First-principles data

Calculations on gaseous SnS2 (name: tin disulfide) with G0W0@ωB97X-D3(BJ)//ωB97X-D3(BJ) yield a binding energy of occupied level 1, counted from the highest, with levels of like energy grouped of 9.7 eV.

With r²SCAN, we obtain for crystalline BAs (F-43m) containing 6.25 Ge_As impurities per hundred As sites (2.3×10²¹ cm⁻³) (without spin-orbit coupling, periodic arrangement of neutral dopant atoms, undoped bulk r2SCAN cell dimensions) (remark: the same calculation in HSE06 missed its lab check) an optical m* (undoped host, RBA, same hole density p) of 0.379 m0 and an unscreened ħω_p (undoped host, rigid bands, same hole concentration) of 2.88 eV.

Calculations on the reaction N-H* + B(NMe2)3 → N-B(NMe2)2* + HNMe2 (first ligand exchange) on (0001) face of β-Si3N4 bearing 6.0 NH2 and 6.0 NH per 100 Å² (A_cell = 1.50 nm²) with HSE06-D3(BJ)//r²SCAN+rVV10 (remark: r2SCAN+rVV10 missed its lab check on barriers) yield a transition-state energy above the adsorbed reactants of 2.12 eV, a transition state energy E_TS referenced to the non-interacting reactants of 1.34 eV, a reverse barrier from the adsorbed products of 1.81 eV and an overall barrier for reaction and desorption, taken as the largest uphill energy difference from any earlier to any later state of 2.12 eV.

With r²SCAN, we obtain for an In atom (bonded to 6 O; 3.15 Å from the defect) at an O vacancy (charge +2; the missing O was bonded to 2 In and 2 Zn; nearest metals Zn at 2.1 Å, In at 2.4 Å, Zn at 2.5 Å, In at 2.7 Å and In at 3.2 Å) in In-Zn-O in the amorphous phase (In:Zn at. ratio 2:1) (remark: such values missed their lab check, which had only other elements; a learned potential made the glass) a ¹¹⁵In quadrupolar coupling constant C_Q of -208 MHz and an asymmetry η_Q of the quadrupole coupling tensor of 0.53.

Calculations on the reaction Hf(NH3)I2* → Hf(NH3)I* + I* on Hf/N-terminated HfN(100) with rev-vdW-DF2 (remark: this method missed its lab check; the top lies below the separated reactants or products) yield an activation energy from the adsorbed reactant of 0.44 eV.

With optB88-vdW//rev-vdW-DF2, we obtain for the reaction AlH3(N(CH3)3)* → AlH3* + N(CH3)3* on Al-terminated θ-CuAl2(001) precovered with 2.2 hfac per nm² (1.83 nm² cell, hfac: hexafluoroacetylacetonate) (remark: the same calculation in rev-vdW-DF2 missed its lab check on clean surfaces' barriers; the surface itself rearranges; the layer rearranges into a lower form than its reference; the layer has a lower arrangement that the search missed; counts from the reactant's rearranged layer; the search may have missed a lower arrangement of the layer; no saddle, and the path may rise further) an energy of the highest point on the proposed path relative to the adsorbed reactant of 1.00 eV.

Calculations on the gas-phase dissociative electron attachment e⁻ + Pt(CO)3(CNMe) → Pt(CO)3 + CNMe⁻ (as loosely held pieces) (CNMe: methyl isocyanide) with ωB97M-V//ωB97X-D3(BJ) (remark: not checked against measurements) yield a reaction threshold energy from thermochemistry at 0 K of 1.02 eV.

With GGA-PBEsol, we obtain for the band of the bend of OH bonded to Hf (one mode per cell) at the reacting site before the step O-H* + ZrCl4 → O-ZrCl3* + HCl on (-111) facet of monoclinic HfO2 hydroxylated to 2.3 terminal and 2.3 bridging OH sites per nm² (1.3 nm² per periodic cell) (remark: such values missed their lab check in r2SCAN+rVV10) a harmonic vibrational frequency of 686 cm^-1.

With HSE, we obtain for fluorine interstitial in low-density a-InGaZnO4 with a density of 5.24 g cm⁻³ (mean over 3 sites with 2 In + 1 Ga around the defect's anion) (remark: a learned potential made the glass; not checked against measurements; a lower hop is often missed; one hop doesn't show how mobile it is) a smallest single-hop migration energy barrier for F at charge -1 of 0.58 eV.

With rev-vdW-DF2, we obtain for the reaction Ru(chd)(CO)3* → Ru(cyclo[CH2CHCHCHCHCH])(CO)3* + H* on Al-terminated RuAl(100) precovered with 14.9 Al per nm² (1.61 nm² cell, chd: 1,3-cyclohexadiene) (remark: this method missed its lab check on clean surfaces' barriers; the layer is metastable) an apparent activation barrier, referenced to the gas-phase reactant of 0.62 eV.

Calculations on the gas-phase formation of BF2CH3 and CH4 from BF(CH3)2 and HF by protonolysis with r²SCAN-D4//ωB97X-D3(BJ) (remark: the same calculation in ωB97M-V missed its lab check on activation energies) yield a 298 K activation enthalpy for the singlet channel measured from the separated-reactant asymptote of 68.1 kJ mol⁻¹.

Calculations on MeCpH adsorbed on Si-terminated HfSi(210) (axes b < c < a) (MeCpH: 1-methylcyclopentadiene) with RPBE//rev-vdW-DF2 (remark: the same calculation in rev-vdW-DF2 missed its lab check) yield a ΔE_ads (negative for stable adsorption) of 0.10 eV and a ΔE_f [CH4(g)/H2(g) reference] of 7.23 eV.

With HSE06 ΔSCF on r²SCAN geometries, we obtain for Li on Ga's site next to a vacancy of N in wurtzite GaN (space group P63mc) (charge +1, atom: N with 3 Ga at 1.88 to 1.90 Å and 1 Li at 1.93 Å, 1.9 Å from the defect) (remark: such values missed their lab check) a N 1s XPS chemical shift relative to the defect-free host of -0.74 eV.

With r²SCAN+rVV10, we obtain for a Cl atom (bonded to Ta; one of 4 alike) of intact adsorbed TaCl5 on TiN(111), with a full layer of O in the places of the next N, and H on one O in three (coverage 1.08 per nm²) (remark: an idealized termination; a bond of the surface opens) a bond length d(Cl-Ta) of 2.32 Å and a vertical position with respect to the top non-H surface atom prior to adsorption of 3.2 Å.

With DD-r²SCAN, we obtain for technetium at the tin position in tetragonal rutile SnO2 (lowest-energy configuration for each charge state) (remark: not checked against measurements) a defect relaxation volume for q = 0 of -2.4 Å3.

With r²SCAN+rVV10, we obtain for the band of the symmetric Si-C stretch of CH3 bonded to Si (one mode per cell) at the reacting site after the step SiMe3(NMe2) → SiMe3* + NMe2* on clean (111) surface of rhodium (1.0 nm² per periodic cell) (remark: such values missed their lab check in r2SCAN+rVV10; the product may have lower forms) a harmonic vibrational frequency of 606 cm^-1 and a ν̃_harm with H replaced by ²H of 547 cm^-1.

With r²SCAN + Kubo-Greenwood on PBEsol geometries, we obtain for palladium atoms randomly occupying tantalum lattice sites in cubic Ta (space group Im-3m, no. 229) (N_defects/N_sites = 3.0/100, static ions, directional average) a residual resistivity ρ_0 of 9.5 micro-ohm cm and a residual resistivity per unit defect concentration of 3.2 μΩ cm per % of sites.

Calculations on SiH3 adsorbed on Co/Si-terminated CoSi(100) precovered with 3.2 Me-amd per nm² (1.56 nm² cell, Me-amd: N,N'-dimethylacetamidinate) with optB88-vdW//rev-vdW-DF2 (remark: the same calculation in rev-vdW-DF2 missed its lab check on clean surfaces; the layer has a lower arrangement that the search missed) yield a ΔE_f [SiH4(g)/H2(g) reference] of -0.80 eV.

With r²SCAN on HSE06 geometries, we obtain for calcium at the zirconium position next to titanium at the zirconium position in monoclinic ZrO2 (charge -1, spin 1/2, about C1 symmetry, nucleus: O with 3 Zr at 2.16 to 2.20 Å and 1 O at 2.17 Å, with the most spin) (remark: this charge is never the stable one; in a test radical the isotropic part was over 25% off the all-electron value) an isotropic part of the ¹⁷O hyperfine tensor of -96.3 MHz and an A_dip(¹⁷O) (A∥ = A_iso + 2A_dip) of -89.2 MHz.

With HSE, we obtain for Sc on Mg's site next to Sc on Mg's site in MgO (space group Fm-3m) (charge 0, spin 1, about D2h symmetry, nucleus: Sc with 6 O at 2.17 to 2.25 Å, part of the defect and with the most spin, mean of 2 alike) (remark: transition-metal guests' couplings missed their lab check; the orbital term is left out, and may be large) an a_iso(⁴⁵Sc) of -8.82 MHz and an anisotropic hyperfine constant b of ⁴⁵Sc (A∥ = a + 2b) of 12.0 MHz.

Calculations on the reaction Ti-O + CH3OH → Ti-OCH3 + H-O of one molecule with one Ti-O bond in amorphous TiO2 (at one 1.96 Å bond picked as typical, with the attacked Ti bonded to 6 O, and the leaving O to 3 Ti at angles of 99° and 102° to the bond) with rev-vdW-DF2 on r²SCAN+rVV10 geometries (remark: the same calculation in r2SCAN+rVV10 missed its lab check on reaction energies; a learned potential made the glass; other bonds change too; the search is unsure in glasses with a metal; the attacked bond doesn't fully break) yield a ΔE_r with respect to the isolated gas molecule and the empty glass host (exothermic if < 0) of 2.59 eV.

With RPBE, we obtain for cobalt substituting for aluminum at the Σ9 (221)[1-10] symmetric tilt grain boundary in CsCl-type NiAl (1 solute atom per 0.74 nm²) (remark: not checked against measurements; the cut leaves faces that lie above the crystal's plain ones) a solute-induced change in the work of separation per solute atom in the Rice-Wang model, lowest-energy site on either fracture surface (negative = embrittling) of -0.02 eV.

With HSE06 on r²SCAN+rVV10 geometries, we obtain for (Ba, Nb) co-doped monoclinic ZrO2 (P21/c) with 6.25% Ba and 12.5% Nb on the cation sites (fully relaxed Zr26Nb4Ba2O64 supercell, one special quasi-random structure) (remark: not checked against measurements) a relative energy with respect to the ferroelectric Pca2_1 phase of -70.3 meV per formula unit.

Calculations on an N vacancy near the interface of Si3N4 on the polar faces of Al0.25Ga0.75N (5.0 Å deep in a-Si3N4 beyond interface no. 1 (metal-polar Al0.25Ga0.75N(0001)), site bound to 3 Si) with HSE (remark: one site in one model; a metastable level; includes a wider rearrangement of the stack; the carrier is trapped on other atoms nearby; its rebonding leaves an atom further out short of a bond; this method missed its lab check) yield an energy of the +3/+2 transition level relative to the valence-band edge of Al0.25Ga0.75N of 1.38 eV, a trap level (+3/+2) below E_C of Al0.25Ga0.75N of 2.34 eV, a defect level (+3/+2) above E_V of a-Si3N4 of 0.84 eV and a (+3/+2) charge transition level below the CBM of amorphous Si3N4 of 3.60 eV.